Calculated properties

formula, space group, theory, computed direct band gap [eV]
tetragonal ScGaH4F2, "I4/mmm, #139", r2SCAN meta-GGA, 2.804